First-principles data

Within PBEsol, GaSc3N4 [#74] (remark: doubtful: it includes the strain energy of another functional's geometry) is found to have a formation enthalpy of -1.57 eV atom⁻¹.
Within LDA, a 2D sheet of ZnGeBr5Cl is found to have a theoretical minimum direct band gap of 1.536 eV.
LaFe2Si2 [I4/mmm] was studied in PBE, where its density of states within about 0.2 eV of the Fermi energy equals 0.688 states/eV per atom, its Drude ħω_p (rms average over x, y and z) equals 3.375 eV, its bare in-plane plasma frequency ωp,ab equals 2.678 eV, its Drude ħω_p (c-axis component) equals 4.453 eV, its directionally averaged resistivity–mean free path product equals 15.51 10⁻¹⁶ Ω m² and its ab-plane ρ × λ equals 23.89 10⁻¹⁶ Ω m².
Within rSCAN, CdZnSe2 [#156] (remark: doubtful: it includes the strain energy of another functional's geometry) is found to have a formation enthalpy of -0.77 eV atom⁻¹.
Ta2Nb2Si3Ge [Pm] was studied in PET-OMAD-S (machine-learned potential) (remark: without LO-TO splitting), where its highest-frequency Γ mode without LO–TO splitting equals 422 cm⁻¹.
Mn2PBr [#8] (+2% uniaxial strain along [100]) was studied in r²SCAN, where its theoretical Eg equals 0.00 eV.
Zr3N2O3 [#36] (+2% biaxial strain in the (100) plane, other dimensions held) was studied in PBEsol, where its average nearest-neighbour interatomic distance equals 2.092 Å, its min. O–1NN distance equals 2.078 Å and its maximum first-shell bond length around oxygen equals 2.361 Å.
NiC3P4 [#121] (at 4 GPa) was studied in PBEsol, where its theoretical Eg equals 0.00 eV.